silver was studied in PET-OMat-S (machine-learned potential), where its E − E(R-3m) equals 0.07 meV per atom.